Simulation summary

| formula | space group | functional | K0 [GPa] |
|---|---|---|---|
| Ba4 Mo3 O15 Se1 | P1 | r2SCAN meta-GGA | 55 |